At the r²SCAN level, the (11-20) surface of Si3Ge2Sn (P3m1) (4.0 Å film, hydrogen-capped) shows a calculated band gap of 2.30 eV.